When Mg2ZnGa3 (Cm) is calculated with DFT-r2SCAN, the width of hyperbolic range is 0.00 eV and the mean interband ε2 from 800 to 2500 nm is 26.

When Sr2PtZn2 (C2/m) is calculated with DFT-r2SCAN, the width of hyperbolic range is 0.00 eV and the mean interband ε2 from 800 to 2500 nm is 32.

We ran DFT-r2SCAN on Zr3Rh2Pd (Cmmm) and found that its width of hyperbolic range is 0.00 eV and its mean interband ε2 from 800 to 2500 nm is 30.

When Sr2PdAu3Zn4 (P-4m2) is calculated with DFT-r2SCAN, the width of hyperbolic range is 0.00 eV and the mean interband ε2 from 800 to 2500 nm is 41.

When TiTa2Pt (P4_2/mmc) is calculated with DFT-r2SCAN, the width of hyperbolic range is 0.00 eV and the mean interband ε2 from 800 to 2500 nm is 53.

We ran DFT-r2SCAN on Y4Ir3Cu (P4/mmm) and found that its width of hyperbolic range is 0.00 eV and its mean interband ε2 from 800 to 2500 nm is 38.

We ran DFT-r2SCAN on Ca2Pt4ZnGe3 (P-4m2) and found that its width of hyperbolic range is 0.00 eV and its mean interband ε2 from 800 to 2500 nm is 36.

When La5YGa6 (Cmmm) is calculated with DFT-r2SCAN, the width of hyperbolic range is 0.00 eV and the mean interband ε2 from 800 to 2500 nm is 37.

We ran DFT-r2SCAN on Sc4Pt5In (P4/mmm) and found that its width of hyperbolic range is 0.00 eV and its mean interband ε2 from 800 to 2500 nm is 22.

We ran DFT-r2SCAN on Sr2MgPd4In3 (P-4m2) and found that its width of hyperbolic range is 0.00 eV and its mean interband ε2 from 800 to 2500 nm is 34.

We ran DFT-r2SCAN on LaNi3Zn2 (P6/mmm) and found that its width of hyperbolic range is 0.00 eV and its mean interband ε2 from 800 to 2500 nm is 44.

We ran DFT-r2SCAN on ScMgPt2 (P4/mmm) and found that its width of hyperbolic range is 0.10 eV and its mean interband ε2 from 800 to 2500 nm is 30.

When Mg3TiPt4 (Pmma) is calculated with DFT-r2SCAN, the width of hyperbolic range is 0.00 eV and the mean interband ε2 from 800 to 2500 nm is 43.

When Mg3Cu2Zn9 (Immm) is calculated with DFT-r2SCAN, the width of hyperbolic range is 0.00 eV and the mean interband ε2 from 800 to 2500 nm is 69.

When Ba2Ir2ZnSn3 (Cm) is calculated with DFT-r2SCAN, the width of hyperbolic range is 0.00 eV and the mean interband ε2 from 800 to 2500 nm is 32.

When Sc3Sn5 (Fddd) is calculated with DFT-r2SCAN, the width of hyperbolic range is 0.00 eV and the mean interband ε2 from 800 to 2500 nm is 46.

We ran DFT-r2SCAN on Sc2RhAg (P4/mmm) and found that its width of hyperbolic range is 0.00 eV and its mean interband ε2 from 800 to 2500 nm is 23.

When ordered Sr0.75Ca0.25Zn2 (R3m) is calculated with DFT-r2SCAN, the width of hyperbolic range is 0.00 eV and the mean interband ε2 from 800 to 2500 nm is 41.

When NiPd3As2 (Ibam) is calculated with DFT-r2SCAN, the width of hyperbolic range is 0.00 eV and the mean interband ε2 from 800 to 2500 nm is 30.

When Mg5GaSn6 (Cmmm) is calculated with DFT-r2SCAN, the width of hyperbolic range is 0.00 eV and the mean interband ε2 from 800 to 2500 nm is 51.

We ran DFT-r2SCAN on NiRhAl2 (Pmma) and found that its width of hyperbolic range is 0.00 eV and its mean interband ε2 from 800 to 2500 nm is 30.

We ran DFT-r2SCAN on Ba2Au3Zn (Fmmm) and found that its width of hyperbolic range is 0.00 eV and its mean interband ε2 from 800 to 2500 nm is 17.

When C14 Laves phase ThMn2 (P63/mmc) is calculated with DFT-r2SCAN, the width of hyperbolic range is 0.00 eV and the mean interband ε2 from 800 to 2500 nm is 58.

When Sr2AuAl7 (P4mm) is calculated with DFT-r2SCAN, the width of hyperbolic range is 0.00 eV and the mean interband ε2 from 800 to 2500 nm is 31.